{"formula": "clean Ge(100)-p(2×2) buckled-dimer surface after addition of 12.5 F atoms per nm²", "case": "recoil ejection of GeF from the surface, kick along the outward normal to the group GeF as a whole, which has 2 Ge-Ge and 2 Ge-F bonds to the surface and whose Ge lies 1.73 Å below the highest atom, 1.28 nm² cell at 0 K, one trajectory after a recoil of 5.754 eV", "xc": "r2SCAN molecular dynamics", "maximum substrate atom displacement at the moment of GeF escape [Å]": 0.85}